Mo2W2Cr2VTa (P-4m2); MACE-MPA-0 (machine-learned potential); mixing energy relative to TaVW4Mo2 and TaVCr4Mo2 in the P-4m2 structure: 28.86 meV atom⁻¹